DFT results

Compound & Space group & Theory & Field gradient Vzz (Al) [×10²¹ V/m²] & Field gradient's asymmetry (Al) & Quadrupole coupling size (Al) [MHz] & Highest NQR line (Al) [MHz] & Field gradient Vzz (Ta) [×10²¹ V/m²] & Field gradient's asymmetry (Ta) \\
\hline
Sr4AlTaO8 & Cmmm & r2SCAN & -0.74 & 0.01 & 2.64 & 0.791 & 9.96 & 0.12 \\